DFT results

BaCuGe2SiSr in Fmmm by r2SCAN meta-GGA → field gradient Vzz (Ge) 7.48 ×10²¹ V/m², field gradient's asymmetry (Ge) 0.12, quadrupole coupling size (Ge) 35.5 MHz, highest NQR line (Ge) 5.90 MHz, field gradient Vzz (Si) 2.47 ×10²¹ V/m², field gradient's asymmetry (Si) 0.56
HfIrAu in I4mm by r2SCAN meta-GGA → field gradient Vzz (Hf) 7.29 ×10²¹ V/m², field gradient's asymmetry (Hf) 0.00, quadrupole coupling size (Hf) 594 MHz, highest NQR line (Hf) 127 MHz
At4Pa in C2/m by r2SCAN+rVV10 → hole density of states mass 13 m_e, effective density of valence states at 300 K 1.2e+21 per cm³, distance to the next valence band of its spin 0.01 eV
Ca3Y3ScSe8 in R-3m by r2SCAN+rVV10 → interband ε2 (3 eV) 0.59, interband ε2 (5 eV) 6.9
BaInMg in P4/nmm by r2SCAN meta-GGA → interband ε2 (0.5 eV) 17, interband ε2 (0.75 eV) 22, interband ε2 (1 eV) 13, interband ε2 (1.25 eV) 19, interband ε2 (1.5 eV) 24, interband ε2 (2 eV) 17
K2O15Si6Sn in P-1 by r2SCAN meta-GGA → electron mass (at 5° from [01−1]) 0.52 m_e, electron mass (at 13° from [011]) 0.54 m_e, electron mass (at 11° from the normal to the bc plane) 0.58 m_e
Ba5InMg4 in P4/mmm by r2SCAN meta-GGA → plasma frequency 3.18 eV, rms Fermi velocity 4.57 ×10⁵ m/s, resistivity times mean free path 23.5 ×10⁻¹⁶ Ω m², lowest plasma frequency 2.55 eV, highest plasma frequency 3.45 eV, resistivity times mean free path along best axis 19.8 ×10⁻¹⁶ Ω m²
F5K2NaOV in I4mm by r2SCAN+U → mean electron mass 21.00 m_e